Simulation summary

With r²SCAN, we obtain for the (110) surface of TiFe (Pm-3m) (4.1 Å film) an average nearest-neighbor distance of 2.384 Å, a slab thickness between the outermost nuclei of 2.090 Å and a shortest interatomic contact of 2.384 Å. With HSE06@PBE, we obtain for the MgCd<sub>2</sub>HgSe<sub>4</sub>(010) surface (Cm) (8.6 Å film) a calculated lowest direct bandgap of 2.197 eV. With GGA-PBEsol, we obtain for the (010) surface of GeSiO4 (Pc) (14.1 Å film) a surface energy of 1.53 J/m2. With r²SCAN, we obtain for Bi replacing Ge in IrPdGe (P4/nmm) (1 in 8) a ΔE<sub>sub</sub> of 1.14 eV. Calculations on the rock-salt NbC(001) surface (Fm-3m) (11.1 Å film) with r²SCAN yield a surface energy of 1.55 J/m2. As measured, NbC (Fm-3m) has a mean surface energy of 2.35 J/m². With GGA-PBEsol, we obtain for KAlF<sub>4</sub> (P4/mbm) a ΔH<sub>f</sub> of -3.38 eV per atom. With GGA-PBEsol, we obtain for the (11-20) surface of ScGaN2 (R-3m) (7.8 Å film) a VBM depth below vacuum of 3.98 eV. Calculations on TlInS<sub>2</sub>-II with LDA yield a calculated band-gap energy of 0.27 eV. Measurements on TlInS2 (C2/c) find a band gap of 2.2 eV (indirect). With GGA-PBE, we obtain for the Mg<sub>5</sub>CdO<sub>6</sub>(100) surface (C2/m) (4.6 Å film) a surface energy of 2.31 J/m2. Calculations on MgLa<sub>6</sub>Pb (P1) with r²SCAN yield an atomic volume of 34.0 Å3/atom. With PW91, we obtain for neutral N at an interstitial site in ZrWAlC (P-6m2) (32-atom cell) an electronic DOS in a window of about ±0.4 eV centered on the Fermi energy of 0.486 states/eV per atom. Calculations on ordered W<sub>0.5</sub>Mo<sub>0.5</sub>O<sub>3</sub> (Imma) with PET-MAD-S 1.6 (machine-learned potential) yield an atomic volume of 14.1 Å3/atom.